First-principles data

GaNiV4(100) [#65], 7.8 Å thick by r2SCAN+rVV10 → surface energy 2.73 J/m2
V3TiN2 [#74] by PET-OMAD-S (machine-learned potential) → formation energy -1.18 eV/atom
GaRhYCa(010) [#38], 4.0 Å thick by DFT (PBEsol) → density of states within about 0.2 eV of the Fermi level 0.735 states/eV per atom
Pb7Se5Te2 [#12], neutral Pb vacancy (site 4 of 4), simulation box of 42 atoms by HSE06 hybrid DFT (remark: doubtful: the k-mesh, or the interpolation on it, may be too coarse) → calculated widest gap near the Fermi level 0.786 eV
B2 PdCu [Pm-3m], Re substituting for Pd, 1 in 16 by r2SCAN meta-GGA (remark: doubtful) → density of states within about 0.4 eV of the Fermi level 0.692 states/eV per atom
fluorite-type PtAl2 [Fm-3m], Bi substituting for Al, 1 in 16 by DFT-LDA (remark: doubtful: it includes the strain energy of another functional's geometry) → substitution energy 1.77 eV
AgRaLiAs2 [#119], Pb atom occupying an As lattice site, on 1 of 10 sublattice sites by SOGGA11 → density of states within about 0.4 eV of the Fermi level 0.238 states/eV per atom
Cu4Y(001) [#139], 8.9 Å thick by HISS → work function 3.30 eV
Mg4Rh2Ag3 [P-3m1], (0001) surface, 8.4 Å film by HSE06 hybrid DFT (remark: doubtful: it includes the strain energy of another functional's geometry) → surface energy 1.07 J/m2
Pd2Te(001) [#139], 16.5 Å thick by DFT (PBEsol) → calculated band gap 0.00 eV
CuAg7 [#225] by r2SCAN meta-GGA → density of states within about 0.4 eV of the Fermi level 0.259 states/eV per atom
Mo2TaTi2 [#166], neutral antisite Ta on the Ti sublattice, 35 atoms per supercell, pure elements as reference by MACE-MPA-0 (machine-learned potential) → formation energy 0.00 eV
Pd7Al3 [C2/m] by DFT (PBEsol) → elastic Debye temperature 356.3 K
TiZr2Hf2Se10 [#156], neutral antisite Zr on the Hf sublattice (site 1 of 2), 45 atoms per supercell, pure elements as reference by DFT-LDA (remark: doubtful: it includes the strain energy of another functional's geometry) → formation energy -0.06 eV
Ag4Mg2Sr [#139] by r2SCAN+SOC (remark: doubtful) → density of states within about 0.2 eV of the Fermi level 0.327 states/eV per atom
Ti3TaAl2C2 [P3m1], B substituting for C (next to 6 Ti), 12.5% B by HSE06 hybrid DFT → density of states within about 0.4 eV of the Fermi level 0.291 states/eV per atom
FeNiAu2 [P4mm], Pd substituting for Ni, 1 in 8 by HSE06 hybrid DFT (remark: doubtful: it includes the strain energy of another functional's geometry) → substitution energy -0.53 eV
Au3Ir2Hf3 [#189], neutral Ir vacancy, simulation box of 24 atoms by r2SCAN meta-GGA → density of states within about 0.4 eV of the Fermi level 0.517 states/eV per atom
Ti2TaC2N [P-3m1], neutral C vacancy, 24-atom cell, from the pure elements by OFR2 (remark: doubtful: it includes the strain energy of another functional's geometry) → formation energy 1.25 eV
Zn2Si2PAs3 [#5] by PET-MAD-S 1.6+D3(BJ) (machine-learned potential) → shear modulus (Hill average) 47.47 GPa, Young's modulus (Hill average) 117.8 GPa, Poisson's ratio (Hill average) 0.241, longitudinal speed of sound in a polycrystal 5.569 km/s, transverse speed of sound in a polycrystal 3.252 km/s, elastic Debye temperature 392.5 K
gold(I) iodide [#70], Ni atom occupying an Au lattice site, on 1 of 16 sublattice sites by r2SCAN meta-GGA → net spin moment of the cell 1 μB, largest spin moment on one atom 0.928 μB
alpha-zirconium diiodide, 2D slab, 2-layer by r2SCAN+D3(BJ) → hole mass (harmonic mean over directions) 0.968 m_e
TlCd2AgS4 [#121] by r2SCAN meta-GGA → lattice constant a 5.922 Å, lattice constant c 11.66 Å
AgGa2AsSe2 [I-4m2], (100) surface, 4.0 Å film by WC → electron affinity 4.25 eV
B2 RuAl [Pm-3m], Hf substituting for Al, 1 in 16 by r2SCAN meta-GGA → lattice constant a 3.001 Å, mean distance from the doped site to its 8 nearest neighbours 2.663 Å, change in volume per atom 1.832 %
Co2MgP2 [#69] by DFT (PBEsol) → volume 12.5 Å³/atom
Co2Pt2Ni3 [P-1] by HSE06 hybrid DFT → density of states within about 0.4 eV of the Fermi level 0.305 states/eV per atom, spin polarisation near the Fermi level -33.46 %, largest spin moment on one atom 2.166 μB
Ag2BeI4 [#121] by DFT (PBEsol) → formation energy -0.53 eV/atom
Zr2Ge [#157], neutral Zr vacancy (11-fold site), simulation box of 27 atoms by DFT (PBEsol) → density of states within about 0.4 eV of the Fermi level 0.815 states/eV per atom
NiFe2Te2, vanadium atom occupying a Fe lattice site in a sheet, on 1 of 8 sublattice sites by DFT (PBEsol) → work function 4.19 eV
AlAg2(010) [#11], 6.0 Å thick by r2SCAN meta-GGA → work function 4.13 eV
BaVSn2F8 [P-1] by SevenNet-l3i5 (machine-learned potential) (remark: without LO-TO splitting) → highest zone-center phonon 394 cm-1